PBEsol run on α-cristobalite SiO2(101) with 4.9 single silanols per nm², band of the Si-O stretch of OH bonded to Hf and Si (mixed with the C-C stretch of CH3 bonded to C; one mode per cell) at the reacting site after the step O-H* + Hf(OiPr)4 → O-Hf(OiPr)3* + iPrOH, 1.6 nm² cell (remark: another conformer than in r2SCAN+rVV10; the product may have lower forms) finished: average length of the stretching bonds = 1.665 Å